DFT results

hafnium nickel silicide HfNi9Si2 in P4/mmm by MVS -> DOS within ~0.4 eV of E_F 0.575 states/eV per atom
manganese aluminum silicide MnAlSi in P4/nmm, (001) facet, 17.1 Å film by DFT-LDA -> workfunction 4.77 eV
RaCd2P2 in P-3m1, (11-20) surface, 8.8 Å film by HSE06 hybrid DFT -> ionization potential (IP) 4.05 eV
Cu-In-Sn compound Cu2InSn in Pmc21 by MACE-MPA-0 (machine-learned potential) -> Voigt–Reuss–Hill shear modulus 15.92 GPa, Young's modulus (Voigt–Reuss–Hill average) 44.39 GPa, ν_VRH 0.395, longitudinal wave velocity of the polycrystalline aggregate 3.359 km/s, transverse acoustic velocity v_T in polycrystalline form 1.401 km/s, θ_D^el 178.5 K